First-principles data

HSE06-D3(BJ)//r2SCAN+rVV10 run on InF3(01-12), reaction In(HCOO)2* + F* + HCOOH(g) → In(HCOO)3* + HF(g) at a top In atom (originally bonded to 6 F), 1.17 nm² cell (remark: not checked against measurements; a state may be metastable) finished: energy change on ligand uptake = 0.11 eV